* silver(III) oxide (No. 43), palladium at the silver position (Pd(Ag)), 1/12 substitution: DFT-r2SCAN lattice constant a 10.51 Å, lattice constant b 12.99 Å, lattice constant c 3.622 Å, mean distance from the doped site to its 4 nearest neighbours 1.992 Å, change in volume per atom -1.169 %
* Hf3VSe6Te2 (Pm), sheet, 2 layers: rVV10 net moment 0.11 μB/atom
* Ni2Ga2Al, (11-20) film, about 8 Å thick (on the ordered crystal's own axes), with Sn for the outermost Al: DFT-HSE06 work function 4.71 eV
* PtCu8 (I4/mmm), (001) surface, 7.3 Å film: DFT-PBEsol work function 4.76 eV
* (111) IrRh3 surface (No. 221), 10.9 Å thick film: r2SCAN+SOC work function 5.23 eV
* CsCl-type CaPd: vdW-DF-cx theoretical band gap 0.00 eV
* (11-20) CaHgBr2 surface (No. 166), 14.5 Å thick film: DFT-PBEsol mean distance to the nearest neighbour 2.908 Å, distance between the film's outermost nuclei 12.79 Å, shortest distance between two atoms 2.721 Å
* β-ZrSi (Cmcm), (100) surface, 9.3 Å film: BLYP work function 3.62 eV
* (100) Ti3Ta surface (No. 44), 5.6 Å thick film: r2SCAN+D3(BJ)-ATM+SOC density of states within about 0.2 eV of the Fermi level 1.407 states/eV per atom
* (11-20) SrZn2F6 surface (No. 162), 8.0 Å thick film: DFT-PBEsol ionization energy 7.75 eV
* (11-20) TaNb2C2 surface (No. 166), 6.3 Å thick film: DFT-PBEsol density of states within about 0.2 eV of the Fermi level 0.737 states/eV per atom
* CaMg5Zn2 (No. 71): DFT-PBEsol bulk modulus 36 GPa
* (010) Cd5SSe2Te2 surface (No. 8), 6.6 Å thick film: DFT-r2SCAN ionization energy 5.72 eV
* V9Mo (C2/m), (100) surface, 12.2 Å film: PET-MAD-S 1.6 (machine-learned potential) surface energy 3.01 J/m2
* W3CrB4 (No. 1): DFT (LDA) density of states within about 0.4 eV of the Fermi level 0.473 states/eV per atom
* HfTi2NbN4 (No. 99), neutral vacant titanium site (Va(Ti)) (site 1 of 2), 32-atom supercell: HSEsol density of states within about 0.4 eV of the Fermi level 0.292 states/eV per atom
* (010) CrIrNi surface (No. 11), 6.2 Å thick film: vdW-DF-cx (remark: doubtful: it includes the strain energy of another functional's geometry) surface energy 3.18 J/m2
* NaCl-type magnesium selenide, chromium at the magnesium position (Cr(Mg)), 1/16 substitution: DFT-r2SCAN net spin moment of the cell 4.001 μB, largest spin moment on one atom 3.806 μB
* VMo2NbO8 (Cmmm), neutral O vacancy (next to 1 Mo, 1 Nb and 1 V), 24-atom cell, from the pure elements: r2SCAN+D3(BJ) (remark: not the ground state; doubtful: it includes the strain energy of another functional's geometry) defect formation energy 5.73 eV
* SrCoAsO6 (P312), (11-20) surface, 4.9 Å film: DFT-r2SCAN largest spin moment on one atom 1.162 μB
* (110) magnesium boron nitride surface (No. 123), 8.7 Å thick film: DFT-HSE06 theoretical smallest direct gap 2.009 eV
* Cs2In2As2S, slab model of the (110) surface, thickness: approx. 12 Å, indexing: ordered cell: DFT-PBEsol ionization energy 3.44 eV
* Cd2Hg4SeS5 (No. 1): DFT-r2SCAN energy of mixing from CdHg2Se3 and CdHg2S3 in the Cc structure 4.503 meV/atom
* (100) NaLiZnO2 surface (No. 12), 5.3 Å thick film: DFT-HSE06 surface energy 0.47 J/m2